{"compound": "near-interface Ge dangling-bond defect backed by one Ge and two Si at SiO2 on relaxed Si0.25Ge0.75(001)", "system": "0.9 Å into the Si0.25Ge0.75 from interface 1, total charge 0, reaction: Ge-H → bare Ge + H on a nearby anion", "method": "HISS", "remark": "one path at one site in one model; the same calculation in HSE06 missed its lab check", "ΔE‡ (forward) [eV]": 2.39, "reverse barrier [eV]": 0.28, "ΔE_rxn [eV]": 2.11}
{"compound": "an O vacancy near the interface of orthorhombic HfO2(100) on amorphous SiO2", "system": "0.3 Å into the orthorhombic HfO2 from interface 1, total charge 0, reaction: the O vacancy + H2 → 2 H on its cations", "method": "DFT-r2SCAN", "remark": "one path at one site in one model; the bonds that change differ from those named; not checked against measurements", "ΔE‡ (forward) [eV]": 1.33, "reverse barrier [eV]": 1.85, "ΔE_rxn [eV]": -0.52}
{"compound": "an As dangling bond (backed by one Al, one Ga and one In) near the interface of Al2O3 on As-terminated In0.5Ga0.5As(001)", "system": "1.0 Å into the In0.5Ga0.5As from interface 2, the lower As-terminated (001) face of In0.5Ga0.5As against Al2O3, total charge -1, reaction: As-H → bare As + H in a nearby bond", "method": "DFT-r2SCAN", "remark": "one path at one site in one model; the bonds that change differ from those named; not checked against measurements", "ΔE‡ (forward) [eV]": 0.89, "reverse barrier [eV]": 0.83, "ΔE_rxn [eV]": 0.06}
{"compound": "Si3≡Si• dangling bond near the HfSiO4/Si(001) interface", "system": "0.5 Å into the Si from interface 2, the lower (001) face of Si against HfSiO4, total charge 0, reaction: Si• + HF → Si-F + H", "method": "LC-ωPBE", "remark": "one path at one site in one model; the released atom ends up bonded, not free; not checked against measurements", "ΔE‡ (forward) [eV]": 1.66, "reverse barrier [eV]": 1.87, "ΔE_rxn [eV]": -0.21}
{"compound": "ordinary bond between two Si atoms near the SiO2/Si(001) boundary in model 3", "system": "1.6 Å into the Si from interface 1, total charge 0, reaction: Si-Si + H2S → Si-SH + H-Si", "method": "HISS", "remark": "one path at one site in one model; an end point may not be fully relaxed; more than one step, with one saddle converged; not checked against measurements", "ΔE‡ (forward) [eV]": 2.26}
{"compound": "an O vacancy near the interface of SiO2 on Si0.5Ge0.5(001) strained to Si", "system": "5.7 Å into the amorphous SiO2 from interface 1, total charge 0, reaction: Si-Si + H2 → Si-H + H-Si", "method": "r2SCAN+rVV10", "remark": "one path at one site in one model; the reactants have a lower arrangement; not checked against measurements", "ΔE‡ (forward) [eV]": 1.68, "ΔE_rxn [eV]": -1.68}
{"compound": "•Si≡O3 defect near the interface of SiO2 on Si-strained Si0.75Ge0.25(110)", "system": "4.3 Å into the amorphous SiO2 from interface 2, total charge 0, reaction: Si-H + NH3 → Si-NH2 + H2", "method": "DFT-r2SCAN", "remark": "one path at one site in one model; an end point may not be fully relaxed; may include a change elsewhere in the stack; more than one step, with one saddle converged; the path dips below its start; the reactants have a lower arrangement; not checked against measurements", "ΔE‡ (forward) [eV]": 0.96}
{"compound": "N vacancy near the SiO2/GaN interface, polar faces of GaN", "system": "5.9 Å into the GaN from interface 2, the N face, (000-1), of GaN against SiO2, total charge +1, reaction: the N vacancy + H2 → 2 H on its cations", "method": "DFT-r2SCAN", "remark": "one path at one site in one model; the H2 is bound to the site; not checked against measurements", "ΔE‡ (forward) [eV]": 0.07, "reverse barrier [eV]": 1.87, "ΔE_rxn [eV]": -1.80}
{"compound": "regular Si–O bond in the interfacial region of SiO2 on 4H-SiC(11-20)", "system": "0.2 Å into the 4H-SiC from interface 1, total charge 0, reaction: Si-O + H2O → Si-OH + H-O", "method": "r2SCAN+rVV10", "remark": "one path at one site in one model; may include a change elsewhere in the stack; not checked against measurements", "ΔE‡ (forward) [eV]": 3.47}
{"compound": "Ge_2O≡Ge dangling bond near the Ge(001)/HfO2 interface", "system": "0.4 Å into the Ge from interface 2, the lower (001) face of Ge against HfO2, total charge -1, reaction: Ge-H + H in a bond of the channel → bare Ge + H2", "method": "DFT-HSE06", "remark": "one path at one site in one model; the bonds that change differ from those named; may include a change elsewhere in the stack; the reactants have a lower arrangement; not checked against measurements", "ΔE‡ (forward) [eV]": 0.78}
{"compound": "Si dangling-bond defect backed by Ge, O and Si, one each, near the interface of HfO2/SiO2 on Si0.5Ge0.5(001) strained to Si", "system": "0.7 Å into the Si0.5Ge0.5 from interface 1, the upper (001) face of Si0.5Ge0.5 against SiO2, total charge +1, reaction: Si-H + H on an anion → bare Si + H2", "method": "DFT-r2SCAN", "remark": "one path at one site in one model; the same calculation in HSE06 missed its lab check", "ΔE‡ (forward) [eV]": 0.18, "reverse barrier [eV]": 0.28, "ΔE_rxn [eV]": -0.10}